Simulation summary

Compound, Case, Functional, Remark, "Adsorption energy for molecular (undissociated) adsorption, negative if favorable [eV]"
"SiOCH model surface of methylated a-SiO2 (2.8 Si-CH3/nm², 1.4 OH/nm²)", "HfCl4 adsorbed on a full inhibitor layer of bis(dimethylamino)dimethylsilane (bound by SiMe2(NMe2)2 + H* → SiC4H12N* + C2H7N; 0.7 per nm²), cell footprint 1.45 nm²", optB88-vdW//r2SCAN+rVV10, not checked against measurements; one patch of a glass that a learned potential made; the slab may have a lower form, -0.65